{"formula": "magnesia", "sg": "Fm-3m", "case": "Co-for-Mg substitution, charge 0, spin 3/2, about D2h symmetry, nucleus: Co with 6 O at 2.12 to 2.13 Å, part of the defect and with the most spin", "xc": "DD-PBE0 on HSE06 geometries", "remark": "not checked against measurements", "cobalt-59 electric quadrupole coupling constant eQV_zz/h [MHz]": -114}
{"formula": "alpha-germanium", "case": "Co on a lattice site, at the measured lattice, charge -1, spin 1, about C3v symmetry, nucleus: Co with 4 Ge at 2.36 to 2.39 Å, part of the defect and with the most spin", "xc": "r2SCAN on HSE06 geometries", "remark": "not checked against measurements; sensitive to the k-mesh; rough, as it's sensitive to the k-mesh", "cobalt-59 electric quadrupole coupling constant eQV_zz/h [MHz]": 36.0}
{"formula": "HfZrO4", "sg": "Pc", "case": "Co on Hf's site, polar orthorhombic phase, Hf and Zr in alternate (001) planes, charge -3, spin 1, about C1 symmetry, nucleus: Co with 3 O at 2.02 to 2.09 Å, part of the defect and with the most spin", "xc": "r2SCAN on HSE06 geometries", "remark": "not checked against measurements", "cobalt-59 electric quadrupole coupling constant eQV_zz/h [MHz]": 46.7}
{"formula": "tetragonal strontium titanium oxide", "case": "Co-for-Ti substitution, charge +1, spin 1, about C1 symmetry, nucleus: Co with 6 O at 1.75 to 1.99 Å, part of the defect and with the most spin", "xc": "DD-PBE0 on HSE06 geometries", "remark": "not checked against measurements; a lower, rearranged state exists; some of the distortion may be the host's own", "cobalt-59 electric quadrupole coupling constant eQV_zz/h [MHz]": 72.5}